DFT results

According to optB86b-vdW, KBaSrLa3Ca6 (space group I4mm, #107) (remark: doubtful: it includes the strain energy of another functional's geometry) has an energy of mixing from Ba2SrLa3Ca6 and K2SrLa3Ca6 in the I4mm structure of 13.91 meV/atom.